Simulation summary

crystal	space group	system	method	remark	result
monoclinic BiSe4Ta	Cm	under biaxial strain of +2% in the (100) plane	PBE+D3(BJ)	-	calculated band gap 0.00 eV
orthorhombic HfNZr	Cmmm	-	LAK	-	D(EF) 0.399 states/eV per atom
monoclinic N2OSiTi	Cc	-	HSEsol	-	calculated band gap 3.65 eV
tetragonal C4GeSi5	I-4m2	uniaxial [001] strain of +1.5%, laterally clamped	PBEsol	doubtful: the k-mesh, or the interpolation on it, may be too coarse	density of electronic states g(E) within roughly 0.2 eV on either side of the Fermi level 0.137 states/eV per atom